Simulation summary

## Ga0.9In0.1TaO4 (P2/c), chemically disordered alloy
HSE06 results
computed band gap with SOC: 5.19 eV
computed smallest direct band-gap energy Eg,dir: 5.44 eV
computed bowing parameter b of the energy gap: -0.04 eV

## Zn3BeS4 (I-42m), neutral beryllium vacancy, Be-rich
r2SCAN results
formation energy before geometry optimization: 5.25 eV
change in total magnetic moment: 0.0 μB

## Ca2ZnO3 (Cmc21), aluminum substituting for zinc
HSE06 results
trap level Et − Ev (+/0): 4.00 eV
donor ionization energy (+/0): 0.07 eV

## α-Al2O3 (R-3c), C on Al's site next to Zn on Al's site
r2SCAN results
trap level Et − Ev (3+/2+): -0.42 eV
trap level Et − Ev (2+/+): -0.04 eV
trap level Et − Ev (+/0): 0.50 eV
acceptor ionization energy (0/-): 4.24 eV
trap level Et − Ev (-/2-): 4.69 eV

## elpasolite cesium sodium yttrium chloride(111) surface, terminated by half a plane of Na, with CsCl3 beneath, from the bulk band edges
r2SCAN+rVV10 results
ionization energy: 6.3 eV

## BiMnGaO5(001) surface (Pbam), terminated by half a plane of Bi2O2, with MnO2 beneath
r2SCAN+U results
energy separation of unfilled surface states below the conduction-band bottom: 0.30 eV
mean in-plane tensile surface stress: 1.2 N/m

## LaCuSe2 (P21/c), native copper interstitial, in the growth that favours it most
r2SCAN with HSE06 band edges results
defect formation energy of the +1 charge state for EF at the valence band edge: -0.10 eV
defect formation energy of the -1 charge state for EF at the valence band edge: 3.11 eV

## CaCo2Ga3(100) surface (Cmcm), Ga-terminated, with Co beneath and, on the other side, CaGa-terminated, with Ga beneath
r2SCAN results
mean E_surf: 1.16 J m-2
mean surface stress (fxx + fyy)/2 (tension positive): 0.6 N/m

## Mg0.625Zn0.375SiN2 (Pna21), random alloy
HSE06 results
computed band gap with SOC: 5.19 eV
computed smallest direct band-gap energy Eg,dir: 5.67 eV
computed bowing parameter b of the energy gap: 0.36 eV

## NiPt2O6 (P-31m), (0001) surface, ending in half a plane of Ni over 3 O
r2SCAN results
surface energy γ: 0.7 J m-2

## ZnSn0.375Si0.625P2 (I-42d), random alloy
r2SCAN results
atomic volume: 20 Å³ per atom

## Mg2TaN3 (C2/m), thulium substituting for magnesium, site 4g at 0 0.34 0
HSE06 results
remark: 4f levels left out
trap level Et − Ev (+/0): 2.13 eV
donor ionization energy (+/0): 0.00 eV

## Ba8HfTi7O24 (I4mm)
r2SCAN results
minimum titanium–oxygen bond distance d_min: 1.81 angstrom
minimum hafnium–oxygen bond distance d_min: 2.03 angstrom
minimum barium–oxygen bond distance d_min: 2.78 angstrom

## Bi2Ge0.25Mn0.75Te4 (R-3m), chemically disordered alloy
r2SCAN+rVV10 results
atomic volume: 32 Å³ per atom

## strontium disulfide (SrS2) (I4/mcm), strontium vacancy, in the growth that favours it most
r2SCAN with HSE06 band edges results
remark: further charges may be stable
defect formation energy of the -2 charge state for EF at the valence band edge: 2.02 eV

## silicon (Si), interstitial hafnium (Hf_i) diffusion, q = +1, unpaired electrons: 3
HSE06 results
remark: If the spin changes on the way, to 1 unpaired electrons, the barrier in r2SCAN could be as low as 2.18 eV; If the spin changes on the way, to 1 unpaired electrons, the barrier in HSE06 could be as low as 2.21 eV
energy barrier for three-dimensional migration: 2.56 eV